Computed values

Within DFT (PBEsol), O<sub>2</sub>PbTeTi (Pmm2) is found to have a density of states within about 0.2 eV of the Fermi level of 0.111 states/eV per atom.
Within DFT (PBEsol), the zirconium niobium oxide ZrNbO<sub>4</sub> (P-4m2) (+0.75% (001) biaxial strain) (remark: doubtful: the average over energy may be far from the value at the Fermi level itself, and can even change the other way) is found to have a density of states within about 0.2 eV of the Fermi level of 0.637 states/eV per atom.
the lead strontium ruthenium oxide PbSrRu<sub>2</sub>O<sub>6</sub> (Imm2) (lattice fixed to that of BaSrRu<sub>2</sub>O<sub>6</sub>) was studied in revPBE, where its density of states within about 0.2 eV of the Fermi level equals 0.471 states/eV per atom, its spin polarisation near the Fermi level equals -44.75 % and its largest spin moment on one atom equals 1.243 μB.
intermetallic Fe<sub>2</sub>PtNi (P2/m) (under uniaxial strain of +3% in the [010] direction) was studied in DFT (LDA), where its density of states within about 0.2 eV of the Fermi level equals 1.017 states/eV per atom, its spin polarisation near the Fermi level equals -50.74 % and its largest spin moment on one atom equals 2.766 μB.
the tantalum niobium carbide TaNbC<sub>2</sub> (P4/mmm) (under biaxial strain of +2% in the (110) plane, other dimensions fixed) was studied in DFT (r2SCAN), where its density of states within about 0.2 eV of the Fermi level equals 0.334 states/eV per atom and its mean Fermi velocity equals 8.759 10⁵ m/s.
L12 Ir<sub>3</sub>Ta (Pm-3m) was studied in DFT (LDA), where its density of states within about 0.2 eV of the Fermi level equals 0.360 states/eV per atom and its mean Fermi velocity equals 6.225 10⁵ m/s.
Within AM05, bct elemental tin (I4/mmm) is found to have a density of states within about 0.2 eV of the Fermi level of 0.525 states/eV per atom and a mean Fermi velocity of 15.18 10⁵ m/s.
Within DFT (PBEsol), SnAs (Fm-3m) (on the lattice of SnSb) is found to have a density of states within about 0.2 eV of the Fermi level of 0.445 states/eV per atom and a mean Fermi velocity of 11.77 10⁵ m/s.
Within DFT (PBEsol), tetragonal yttrium dicarbide (I4/mmm) is found to have a density of states within about 0.2 eV of the Fermi level of 0.248 states/eV per atom and a mean Fermi velocity of 9.524 10⁵ m/s.
Within DFT (r2SCAN), the platinum cobalt nickel silicide PtCoNi<sub>2</sub>Si<sub>4</sub> (Pm) is found to have a density of states within about 0.2 eV of the Fermi level of 0.270 states/eV per atom.
Within DFT (PBE), platinum monogermanide (PtGe) (Pnma) (lattice fixed to that of NiGe) is found to have a density of states within about 0.2 eV of the Fermi level of 0.211 states/eV per atom.
RbC8 (P6/mmm) (+2% biaxial strain in the (0001) plane) was studied in DFT (PBEsol), where its density of states within about 0.2 eV of the Fermi level equals 0.227 states/eV per atom and its mean in-plane stress, positive in tension equals 12.48 GPa.